First-principles data

According to LDA, monoclinic ZrO₂ ((010)-plane biaxial strain: -2.25%) (remark: doubtful) has an avg. NN distance r_NN of 2.039 Å and a smallest first-neighbour distance of zirconium of 2.008 Å. According to PBE, NaTaO3 (Amm2) (remark: doubtful) has an avg. NN distance r_NN of 2.097 Å. At the PBEsol level, CeLaFe₂Ge₂ (P4mm, No. 99) (lattice parameters set to CeLaFe₂Si₂ values) shows an avg. NN distance r_NN of 2.541 Å and a ⟨d⟩ from the Ge site to its 4 NNs of 2.369 Å. According to PBEsol, InGa4ScN6 (Cm) (on the lattice of InGa4AlN6) has an avg. NN distance r_NN of 1.940 Å and a ⟨d⟩ from the Sc site to its 4 NNs of 2.038 Å. At the PBE level, CoAgCu6 (P4/mmm) (-3% biaxial strain in the (001) plane, other dimensions held) shows an avg. NN distance r_NN of 2.504 Å, a smallest first-neighbour distance of silver of 2.541 Å and a maximum first-shell bond length around silver of 2.634 Å. According to PBE, Si5Ge3 (P-43m) (+2.4% biaxial strain in the (111) plane, other dimensions held) has an avg. NN distance r_NN of 2.423 Å, a smallest first-neighbour distance of germanium of 2.437 Å and a maximum first-shell bond length around germanium of 2.466 Å. According to PBE, Cs₂Ge₂Cl₃Br₃ (P4̄m2, No. 115) (lattice parameters set to Cs₂Sn₂Cl₃Br₃ values) has an avg. NN distance r_NN of 3.089 Å and a ⟨d⟩ from the Ge site to its 6 NNs of 2.891 Å. According to r2SCAN, FeVO₃ (R3c, No. 161) ((0001) biaxial strain, ε_∥ = +3%, ε_⊥ = 0) has an avg. NN distance r_NN of 1.995 Å, a smallest first-neighbour distance of iron of 2.020 Å and a maximum first-shell bond length around iron of 2.211 Å. At the PBEsol level, VW (Cmmm) (+2% biaxial strain in the (001) plane, other dimensions held) shows an avg. NN distance r_NN of 2.642 Å, a smallest first-neighbour distance of tungsten of 2.642 Å and a maximum first-shell bond length around tungsten of 2.738 Å. According to PBE, HfZr₂SnO₈ (Pmm2, No. 25) (lattice parameters set to HfZr₂TiO₈ values) has an avg. NN distance r_NN of 2.053 Å and a ⟨d⟩ from the Sn site to its 4 NNs of 2.056 Å. According to PBE, Sn₃GeSi₂N₈ (Pm, No. 6) (+2% strain along the [001] axis, no transverse cell relaxation) has an avg. NN distance r_NN of 1.863 Å, a smallest first-neighbour distance of germanium of 1.844 Å and a maximum first-shell bond length around germanium of 1.881 Å. At the PBEsol level, a 2D slab of CdI₂ (isotropic in-plane strain of +0.8%) shows an avg. NN distance r_NN of 2.983 Å, a distance between the outermost atomic planes of 3.381 Å, a smallest first-neighbour distance of iodine of 2.983 Å and a maximum first-shell bond length around iodine of 2.983 Å. According to PBEsol, Ni4AgCuBi2 (Pm) (on the lattice of Ni4AgCuSn2) has an avg. NN distance r_NN of 2.525 Å and a ⟨d⟩ from the Bi site to its 12 NNs of 2.703 Å. At the PBE level, MnZnSb₂O₇ (C2, No. 5) (+1.6% strain along the [010] axis, no transverse cell relaxation) shows an avg. NN distance r_NN of 1.965 Å, a smallest first-neighbour distance of antimony of 1.922 Å and a maximum first-shell bond length around antimony of 2.089 Å. At the PBEsol level, Y2Ga3Al3N8 (Pm) (on the lattice of In2Ga3Al3N8) shows an avg. NN distance r_NN of 1.927 Å and a ⟨d⟩ from the Y site to its 4 NNs of 2.145 Å. According to PBE+D3(BJ), Sb₃B₅N₈ (P3m1, No. 156) (lattice parameters set to Al₃B₅N₈ values) has an avg. NN distance r_NN of 1.727 Å and an avg. 1NN shell distance (Sb site) of 2.134 Å.